First-principles data

| compound | symmetry | system | method | remark | quadrupole coupling eQVzz/h of ⁶⁹Ga [MHz] | net spin on the atom (in its Voronoi cell) [electrons] |
|---|---|---|---|---|---|---|
| GaN | - | Mn_Ga–V_N pair, charge +2, spin 3/2, about Cs symmetry, nucleus: Ga with 3 N at 1.89 Å, 3.45 Å from the atom with the most spin | r²SCAN on HSE06 geometries | may be spin-contaminated | 85.8 | -0.120 |
| beta-Ga2O3 | C2/m | Al on Ga's site next to Ti on Ga's site, charge 0, spin 1/2, on the Ga site with 6 O at a mean 2.00 Å and the Ga site with 6 O at a mean 2.00 Å, about C1 symmetry, nucleus: Ga with 4 O at 1.82 to 1.86 Å, 3.33 Å from the atom with the most spin | DD-PBE0 on HSE06 geometries | - | 15.2 | 0.003 |